At the HSE06-D3(BJ)//r²SCAN+rVV10 level, the etch reaction 1/2 Ga2O3(s) + 3 HCl(g) + 2 NH3(g) → GaCl3(NH3)2(g) + 1.5 H2O(g) of Ga₂O₃ (bulk) (C2/m) (remark: only r2SCAN+rVV10 has a lab check's verdict) shows a net reaction energy per atom removed of -2.20 eV.
At the r²SCAN+rVV10 level, the reaction Zr* + 4 F* + 3 H2(g) → Zr vacancy + ZrH3F(g) + 3 HF(g) at a top Zr atom (originally bonded to already come out onto the surface, 6.4 Å from its site, and has 6 F) on fluorinated (1̄11)-oriented slab of monoclinic ZrO₂ with 18.0 × 10¹⁴ fluorine atoms per cm² (in a rebuilt form of the surface, 1.33 nm² cell) (remark: this method missed its lab check on which materials etch; the surface has many rebuilt forms, and lower ones may exist; the surface is metastable, as it has a lower form) shows a net reaction energy per atom removed of 9.63 eV.
According to HSE06-D3(BJ)//r²SCAN+rVV10, the etch reaction ZrF4(s) + 3 iPrOH(g) → ZrF(OiPr)3(g) + 3 HF(g) of ZrF₄ (bulk) (C2/c) (remark: only r2SCAN+rVV10 has a lab check's verdict) has a net reaction energy per atom removed of 3.35 eV.
According to HSE06-D3(BJ)//r²SCAN+rVV10, the reaction Hf* + 4 F* + 3 CH3COOH(g) → Hf vacancy + HfF(CH3COO)3(g) + 3 HF(g) at a top Hf atom (originally bonded to 6 F) on HfF₄(100) (1.52 nm² cell) (remark: r2SCAN+rVV10 missed its lab check on which materials etch) has a net reaction energy per atom removed of 3.40 eV.
At the rev-vdW-DF2//r²SCAN+rVV10 level, the reaction Al* + 3 F* + H2(g) → Al vacancy + AlHF2(g) + HF(g) at a top Al atom (originally bonded to 2 O and 2 F) on F-covered amorphous Al₂O₃ (7.2 F atoms/nm²) (1.11 nm² cell) (remark: r2SCAN+rVV10 missed its lab check on which materials etch; one patch of a glass that a learned potential made; the surface is metastable, as it has a lower form) shows a net reaction energy per atom removed of 4.28 eV.
At the HSE06-D3(BJ)//r²SCAN+rVV10 level, the etch reaction InF3(s) + pyridine(g) → InF3(py)(g) (py = pyridine) of InF₃ (bulk) (R-3c) (remark: only r2SCAN+rVV10 has a lab check's verdict) shows a net reaction energy per atom removed of 1.72 eV.
At the rev-vdW-DF2//r²SCAN+rVV10 level, the reaction Li* + F* + H(Me2amd)(g) → Li vacancy + Li(Me2amd)(g) + HF(g) (Me2amd = N,N'-dimethylacetamidinate) at a top Li atom (originally bonded to 5 F) on LiF(100) (1.18 nm² cell) (remark: r2SCAN+rVV10 missed its lab check on which materials etch) shows a net reaction energy per atom removed of 4.26 eV.
According to RPBE//r²SCAN+rVV10, the reaction Al* + 3 F* + 2 Al(CH3)3(g) → Al vacancy + 3 AlF(CH3)2(g) at a top Al atom (originally bonded to 5 F) on amorphous AlF3 (1.39 nm² cell) (remark: r2SCAN+rVV10 missed its lab check on which materials etch; one site of one small amorphous model) has a net reaction energy per atom removed of 1.85 eV.
At the ωB97M-V//r²SCAN+rVV10 level, the reaction Hf* + 4 Cl* + 4 HI(g) → Hf vacancy + HfI4(g) + 4 HCl(g) at a top Hf atom (originally bonded to 4 O and 3 Cl) on chlorinated m-HfO₂(1̄11) with 9.2 Cl/nm² (1.31 nm² cell) (remark: r2SCAN+rVV10 missed its lab check on which materials etch; includes the strain of a crowded layer; may include a rearrangement of the surface) shows a net reaction energy per atom removed of 2.38 eV.
According to r²SCAN+rVV10, the etch reaction YF3(s) + 2 C2H6(g) → YF(C2H5)2(g) + 2 HF(g) of YF₃ (bulk) (Pnma) has a net reaction energy per atom removed of 10.23 eV.
At the ωB97M-V//r²SCAN+rVV10 level, the reaction In* + 3 HCl(g) + 2 THF(g) → In vacancy holding 3 H + InCl3(THF)2(g) at a top In atom (originally bonded to 5 O) on bare bixbyite-type In₂O₃(111) (1.78 nm² cell) (remark: not checked against measurements) shows a net reaction energy per atom removed of -3.33 eV.
According to ωB97M-V//r²SCAN+rVV10, the reaction Zr* + 4 F* + 4 Si(CH3)3(OCH3)(g) → Zr vacancy + Zr(OCH3)4(g) + 4 SiF(CH3)3(g) at a top Zr atom (originally bonded to 6 F) on beta-ZrF₄ (100) (1.54 nm² cell) (remark: r2SCAN+rVV10 missed its lab check on which materials etch) has a net reaction energy per atom removed of 3.27 eV.
According to ωB97M-V//r²SCAN+rVV10, the reaction Zr* + 4 F* + HI(g) → Zr vacancy + ZrF3I(g) + HF(g) at a top Zr atom (originally bonded to already come out onto the surface, 6.4 Å from its site, and has 6 F) on fluorinated (1̄11)-oriented slab of monoclinic ZrO₂ with 18.0 × 10¹⁴ fluorine atoms per cm² (in a rebuilt form of the surface, 1.33 nm² cell) (remark: r2SCAN+rVV10 missed its lab check on which materials etch; the surface has many rebuilt forms, and lower ones may exist; the surface is metastable, as it has a lower form) has a net reaction energy per atom removed of 2.89 eV.
According to HSE06-D3(BJ)//r²SCAN+rVV10, the etch reaction CoCl2(s) + 2 HBr(g) → CoBr2(g) + 2 HCl(g) of CoCl₂ (bulk) (R-3m) (remark: only r2SCAN+rVV10 has a lab check's verdict) has a net reaction energy per atom removed of 2.06 eV.
At the HSE06-D3(BJ)//r²SCAN+rVV10 level, the etch reaction SnF4(s) + 4 Hacac(g) → Sn(acac)4(g) + 4 HF(g) of SnF₄ (bulk) (I4/mmm) (remark: only r2SCAN+rVV10 has a lab check's verdict) shows a net reaction energy per atom removed of 2.22 eV.
According to RPBE//r²SCAN+rVV10, the reaction Zn* + 2 F* + 2 C2H6(g) → Zn vacancy + Zn(C2H5)2(g) + 2 HF(g) at a top Zn atom (originally bonded to 5 F) on ZnF2(110) (1.65 nm² cell) (remark: r2SCAN+rVV10 missed its lab check on which materials etch) has a net reaction energy per atom removed of 3.78 eV.